According to r2SCAN+U shifted to the HSE06 gap, SrMg30MnO32 in #123 has a refractive index in the long-wavelength limit of 1.71, a high-frequency dielectric constant of 2.94, a refractive index n (λ = 589 nm) of 1.73, an optical anisotropy Δn in the long-wavelength limit of 0.001, an optical anisotropy Δn (589 nm) of 0.001 and a νd of 60. At the r2SCAN+rVV10 shifted to the HSE06 gap level, Cs2Rb2CdSb2 in #166 shows a refractive index in the long-wavelength limit of 2.36, a high-frequency dielectric constant of 5.59, a refractive index n (λ = 589 nm) of 3.18, an optical anisotropy Δn in the long-wavelength limit of 0.574, an optical anisotropy Δn (589 nm) of 1.344 and an E_onset (direct absorption, α = 1/μm) of 2.01 eV. At the r2SCAN+rVV10 shifted to the HSE06 gap level, CsHoZnTe3 in #63 shows a refractive index in the long-wavelength limit of 2.53, a high-frequency dielectric constant of 6.41, a refractive index n (λ = 589 nm) of 2.81, an optical anisotropy Δn in the long-wavelength limit of 0.170, an optical anisotropy Δn (589 nm) of 0.318 and an E_onset (direct absorption, α = 1/μm) of 2.25 eV. At the r2SCAN shifted to the HSE06 gap level, ordered Rb0.75K0.25O2 in #121 shows a refractive index in the long-wavelength limit of 1.48, a high-frequency dielectric constant of 2.20, a refractive index n (λ = 589 nm) of 1.53, an optical anisotropy Δn in the long-wavelength limit of 0.071, an optical anisotropy Δn (589 nm) of 0.070 and an E_onset (direct absorption, α = 1/μm) of 2.61 eV. At the r2SCAN+rVV10 shifted to the HSE06 gap level, PbGa2Cl2F6 in #164 shows a refractive index in the long-wavelength limit of 1.56, a high-frequency dielectric constant of 2.43, a refractive index n (λ = 589 nm) of 1.58, an optical anisotropy Δn in the long-wavelength limit of 0.058, an optical anisotropy Δn (589 nm) of 0.062 and a νd of 46. According to r2SCAN shifted to the HSE06 gap, Sr2La2CuTi3O12 in #123 has a refractive index in the long-wavelength limit of 2.23, a high-frequency dielectric constant of 4.96, a refractive index n (λ = 589 nm) of 2.41, an optical anisotropy Δn in the long-wavelength limit of 0.099, an optical anisotropy Δn (589 nm) of 0.285 and an E_onset (direct absorption, α = 1/μm) of 2.54 eV. At the r2SCAN shifted to the HSE06 gap level, Tl2U3NpO12 in #166 shows a refractive index in the long-wavelength limit of 2.00, a high-frequency dielectric constant of 4.01, a refractive index n (λ = 589 nm) of 2.07, an optical anisotropy Δn in the long-wavelength limit of 0.071, an optical anisotropy Δn (589 nm) of 0.090 and a νd of 16. At the r2SCAN shifted to the HSE06 gap level, KSeF5 in #62 shows a refractive index in the long-wavelength limit of 1.54, a high-frequency dielectric constant of 2.37, a refractive index n (λ = 589 nm) of 1.55, an optical anisotropy Δn in the long-wavelength limit of 0.110, an optical anisotropy Δn (589 nm) of 0.116 and a νd of 51. According to r2SCAN shifted to the HSE06 gap, NaRuP2O7 in C2 has a refractive index in the long-wavelength limit of 1.83, a high-frequency dielectric constant of 3.35, a refractive index n (λ = 589 nm) of 1.94, an optical anisotropy Δn in the long-wavelength limit of 0.041, an optical anisotropy Δn (589 nm) of 0.096 and an E_onset (direct absorption, α = 1/μm) of 2.35 eV. According to r2SCAN+U shifted to the HSE06 gap, Ni2PdO4 in #65 has a refractive index in the long-wavelength limit of 2.41, a high-frequency dielectric constant of 5.81, a refractive index n (λ = 589 nm) of 2.54, an optical anisotropy Δn in the long-wavelength limit of 0.224, an optical anisotropy Δn (589 nm) of 0.259 and a νd of 14. According to r2SCAN+rVV10 shifted to the HSE06 gap, RbAgPuCl6 in #163 has a refractive index in the long-wavelength limit of 1.78, a high-frequency dielectric constant of 3.15, a refractive index n (λ = 589 nm) of 1.90, an optical anisotropy Δn in the long-wavelength limit of 0.101, an optical anisotropy Δn (589 nm) of 0.325 and an E_onset (direct absorption, α = 1/μm) of 1.85 eV. At the r2SCAN shifted to the HSE06 gap level, Ga8O5(BO4)(BO3)3 in Cm shows a refractive index in the long-wavelength limit of 1.68, a high-frequency dielectric constant of 2.84, a refractive index n (λ = 589 nm) of 1.70, an optical anisotropy Δn in the long-wavelength limit of 0.042, an optical anisotropy Δn (589 nm) of 0.043 and a νd of 62.